Formula, Space group, Case, Method, Remark, "Base-10 logarithm of the mass-action constant for pair formation at 100 °C (dilute solution, concentrations per host atom)", "Base-10 logarithm of the mass-action constant for pair formation at 400 °C (dilute solution, concentrations per host atom)"
cubic copper, No. 225, "pair of substitutional Mg and P atoms on the Cu sublattice, supercell, N_sites = 108", PBEsol on rescaled r2SCAN geometries, "not checked against measurements; only an order of magnitude, with no vibrational entropy", 1.8, 1.7